Simulation summary

alpha-cristobalite SiO2 (101) surface carrying 4.9 × 10¹⁴ single silanols/cm², band of the antisymmetric deformation of CH3 bonded to C (mixed with the scissor of CH2 bonded to C and N; 13 modes per cell) at the reacting site after the step O-H* + Hf(NEt2)4 → O-Hf(NEt2)3* + HNEt2, 1.6 nm² cell
functional: r²SCAN+rVV10
remark: the product may have lower forms
contribution of the assigned motion to the band: 76 %

bare Mo(110), band of the up-and-down vibration of H bonded to three Mo (mixed with the in-plane vibration of H bonded to three Mo; the lower in wavenumber of 2 such; one mode per cell) at the reacting site after the step SiH3* → SiH2* + H* (earlier: SiH4 dissociates at its bond to H), 1.1 nm² cell
functional: r²SCAN+rVV10
remark: the product may have lower forms
contribution of the assigned motion to the band: 78 %